Computed values

BaCaMgMoO6 [F-43m] was studied in DFT-HSE06 (remark: doubtful: the cell and its end members may not have kept one structure), where its energy of mixing from Ba2MgMoO6 and Ca2MgMoO6 in the Fm-3m structure equals 17.78 meV/atom.